First-principles data

We ran r2SCAN on an O atom (bonded to 1 In and 2 Ga; 3.91 Å from the defect) at an O vacancy holding one H (charge +1; as H on metal; the missing O was bonded to 2 In and 1 Ga; nearest metals Ga at 1.9 Å, In at 2.1 Å, In at 2.5 Å, Ga at 3.5 Å and In at 3.5 Å) in a-InGaZnO4 (cooling rate 270 K/ps) (remark: not checked against measurements; a learned potential made the glass; without the cell's charged background, about 0.2 eV higher per unit of positive charge; with the core hole its sign may differ) and found that its initial-state O 1s binding-energy shift (relative to its element's mean in the defect-free film) is 0.05 eV and its initial-state O 1s binding-energy shift (relative to the same atom without the defect) is -0.04 eV.
When D022 Al3Ta in I4/mmm (relaxed using the r2SCAN functional) is calculated with PBEsol + Boltzmann transport with a constant mean free path (remark: not checked against measurements), the transverse orbital magnetoresistance Δρ/ρ (averaged over three axes, with field times mean free path at 100 T nm) is 2.7 %, the transverse orbital magnetoresistance Δρ/ρ (averaged over three axes, with field times mean free path at 1000 T nm) is 86 %, the longitudinal orbital magnetoresistance Δρ/ρ (averaged over three axes, with field times mean free path at 100 T nm) is 0.77 % and the longitudinal orbital magnetoresistance Δρ/ρ (averaged over three axes, with field times mean free path at 1000 T nm) is 9.1 %.